First-principles data

compound  case  theory  remark  desorption energy of the etch product [eV]
β-ZrF₄(100) with one added ZrF₄ unit  reaction Zr(py)* + 4 F* → ZrF4(py)(g) (py = pyridine) at the added Zr atom (originally bonded to 6 F), simulation cell with a 1.54 nm² cross-section parallel to the surface  rev-vdW-DF2//r2SCAN+rVV10  not checked against measurements  1.98
amorphous-state AlOF  reaction Al(hfac)2* + F* → Al vacancy + AlF(hfac)2(g) at a top Al atom (originally bonded to 4 F and 2 O), rebuilt surface geometry, in-plane cell area 1.39 nm²  ωB97M-V//r2SCAN+rVV10  not checked against measurements; a state may be metastable; one site of one small amorphous model  4.24